First-principles data

formula	case	method	remark	result
In-Ga-O in the amorphous phase (In:Ga at. ratio 1:2)	O atom (bonded to 3 In; 3.08 Å from the defect) at an O vacancy holding one H (charge +1; as H on metal; the missing O was bonded to 3 In and 1 Ga; nearest metals Ga at 1.9 Å, In at 2.1 Å, In at 2.3 Å, In at 2.7 Å and In at 3.6 Å)	LAK on r2SCAN geometries	such values missed their lab check; a learned potential made the glass	¹⁷O quadrupolar coupling constant C_Q 4.97 MHz
single Nb adatom at a close-packed step on the Ni(100) surface	-	transition-state theory on r2SCAN+rVV10 with RPBE's prefactor	this method missed its lab check on barriers; the adatom is metastable, as it's lower once it enters or rearranges the surface	Γ_edge per path for hops along the step foot at 25 °C 83000 s⁻¹; Γ_edge per path for hops along the step foot at 100 °C 2.8e+06 s⁻¹; Γ_edge per path for hops along the step foot at 250 °C 1.5e+08 s⁻¹; Γ_edge per path for hops along the step foot at 400 °C 1.4e+09 s⁻¹
amorphous In-Ga-Zn oxide (In:Ga:Zn = 1:3:6)	Zn atom (bonded to 4 O at 1.95 to 2.06 Å), defect-free, quenched sample 8	HSE06 on r2SCAN geometries	such values missed their lab check; a learned potential made the glass	⁶⁷Zn NQCC (C_Q) 8.9 MHz
Ga-Zn-O in the amorphous phase (Ga:Zn at. ratio 1:2)	H atom (neighbours Ga at 1.68 Å (which has 4 O), Zn at 1.93 Å (3 O); nearest O at 2.60 and 2.66 Å) at an O vacancy holding one H (charge 0; as H on metal; the missing O was bonded to 1 Ga and 3 Zn; nearest metals Ga at 2.0 Å, Zn at 2.0 Å, Zn at 2.5 Å, Zn at 2.5 Å and Zn at 2.8 Å)	HSE06 on r2SCAN geometries	not checked against measurements; a learned potential made the glass; this form is never the stable one in HSE06	¹H isotropic hyperfine coupling constant 40.1 MHz; ¹H hyperfine coupling tensor principal component (smallest in magnitude) 36.5 MHz; second-strongest principal hyperfine coupling to the hydrogen-1 nucleus 38.0 MHz; largest-magnitude principal value of the ¹H hyperfine tensor 45.8 MHz